Computed values

At the r2SCAN+SOC + Boltzmann transport with a constant mean free path level, SrAuCd in Pnma (r2SCAN-relaxed structure, b < a < c) (remark: the same calculation in r2SCAN missed its lab check) shows an initial slope dρ_H/dB of the ordinary Hall resistivity for B ∥ a at 295 K (negative if electron-like) of 4.05 ×10⁻¹⁰ m³/C, a 295 K ordinary Hall coeff. (low field, B along b, − for electrons, + for holes) of -2.85 ×10⁻¹⁰ m³/C, a 295 K low-field ordinary Hall coefficient (B along c, electrons negative, holes positive) of 3.48 ×10⁻¹⁰ m³/C and a directional mean of the ordinary Hall coefficient for ωcτ ≪ 1 at 295 K (RH < 0 for electrons) of 1.56 ×10⁻¹⁰ m³/C. At the PBEsol on r2SCAN geometries level, the point defect Ru(V) in vanadium aluminium carbide in P6_3/mmc (remark: not checked against measurements) shows an E_sol(Ru), μ_Ru = E_bulk(Ru), μ_V = E_bulk(V) of 1.16 eV.